Q: What does r2SCAN give for Ti$_{2}$Y$_{2}$SiO$_{9}$ in C2/m?
A: The mass density is 4.59 g/cc.

Q: What does r2SCAN+rVV10 give for C$_{8}$H$_{16}$CuN$_{8}$Ni in P$\bar{1}$?
A: The ΔE$_{f}$ is -0.1 eV per atom.

Q: What does r2SCAN give for Sn$_{4}$PtRhBa$_{2}$ in Amm2?
A: The absorptive part of the interband relative permittivity at 0.5 eV is 37, the absorptive part of the interband relative permittivity at 0.75 eV is 24, the absorptive part of the interband relative permittivity at 1 eV is 19, the absorptive part of the interband relative permittivity at 1.25 eV is 14, the absorptive part of the interband relative permittivity at 1.5 eV is 12 and the absorptive part of the interband relative permittivity at 2 eV is 11.

Task: estimate the r2SCAN result for SnPt$_{2}$Ba in Pnma.
Answer: absorptive part of the interband relative permittivity at 3 eV 9.7 and absorptive part of the interband relative permittivity at 5 eV 5.4